Calculated properties

the reaction Rh(CH2CHCH2)(CO)2* → Rh(CO)2* + CH2CHCH2* on Al/Rh-terminated RhAl(110) precovered with 15.8 Al per nm² (1.01 nm² cell) was studied in rev-vdW-DF2 (remark: the surface itself rearranges; DFT didn't follow the whole path; the saddle is mainly another motion than the bond's breaking), where its r(Rh···C) of the scissile bond in the transition structure equals 2.49 Å, its magnitude of the imaginary frequency at the transition state in the rigid-slab approximation equals 127 cm^-1 and its ZPE difference between transition state and initial state equals -0.03 eV.
Within rev-vdW-DF2, the reaction Rh(C2H4)2(Cp)* → Rh(C2H4)(Cp)* + C2H4* on Rh(211) precovered with 7.9 NH per nm² (in-plane cell area 1.78 nm²) (remark: the layer rearranges into a higher form than its reference, and a lower one may exist) is found to have a r(Rh···C) of the scissile bond in the transition structure of 2.36 Å, a magnitude of the imaginary frequency at the transition state in the rigid-slab approximation of 105 cm^-1, a q_ads(TS), net Bader charge of -0.42 e and a ZPE difference between transition state and initial state of -0.11 eV.
the reaction Rh(CH2CHCH2)(CO)2* → Rh(CO)2* + CH2CHCH2* on Si-terminated MnP-type RhSi(011) (axes b < a < c) precovered with 7.6 Cl per nm² (1.58 nm² cell) was studied in rev-vdW-DF2 (remark: the barrier may be too high, as the path starts above the reactants' lowest state; the layer rearranges into a higher form than its reference, and a lower one may exist), where its r(Rh···C) of the scissile bond in the transition structure equals 3.07 Å, its magnitude of the imaginary frequency at the transition state in the rigid-slab approximation equals 38 cm^-1, its q_ads(TS), net Bader charge equals -0.85 e and its ZPE difference between transition state and initial state equals -0.03 eV.